Computed values

* tetragonal FeBrF<sub>2</sub> (P4/nmm): r²SCAN+U formation energy per atom -1.9 eV atom⁻¹
* BaNiC2 (Cmcm): r²SCAN+rVV10 formation energy per atom -0.1 eV atom⁻¹
* chalcopyrite AlAgTe<sub>2</sub>: HSEsol formation energy per atom -0.5 eV atom⁻¹
* orthorhombic LuSmO<sub>3</sub> (Pnma): PBE formation energy per atom -3.4 eV atom⁻¹
* monoclinic FeCoNaO<sub>3</sub> (Cc): r2SCAN formation energy per atom -1.5 eV atom⁻¹
* KHgIn (Pnma): r2SCAN formation energy per atom -0.3 eV atom⁻¹
* rhombohedral Ni<sub>3</sub>Mn<sub>2</sub>Ge (R-3m): r2SCAN formation energy per atom -0.3 eV atom⁻¹
* tetragonal TiFeF<sub>7</sub> (I4<sub>1</sub>22): r²SCAN+U formation energy per atom -3.1 eV atom⁻¹